Simulation summary

Q: What does HSE06 hybrid DFT give for CuNi2O3 in C2/m?
A: The calculated least direct gap is 3.42 eV and the density is 6.76 g/cm³.